Calculated properties

At the r²SCAN shifted to the HSE06 gap level, rubidium yttrium neptunium oxide (Rb3Y3NpO8) (space group R-3m, No. 166) shows a refractive index at 589 nm (across c) of 1.84 and a refractive index at 589 nm (along c) of 1.74.